First-principles data

non-crystalline In-Ga oxide of metal composition In:Ga = 2:1, O atom (bonded to 2 In and 1 Ga; 3.42 Å from the defect) at an O vacancy (charge +2; the missing O was bonded to 3 In and 1 Ga; nearest metals Ga at 2.1 Å, In at 2.2 Å, In at 2.6 Å, In at 2.6 Å and Ga at 3.3 Å); LAK on r2SCAN geometries (remark: such values missed their lab check; a learned potential made the glass); quadrupole coupling C_Q of ¹⁷O: 2.76 MHz
CH3CH(CH3)OH* decomposition to CH3CH(CH3)O* + H* on the Si termination of C49-TiSi2(021) in the a < c < b cell setting; r2SCAN+rVV10//rev-vdW-DF2 (remark: not checked against measurements); reaction energy (each species adsorbed separately): -1.61 eV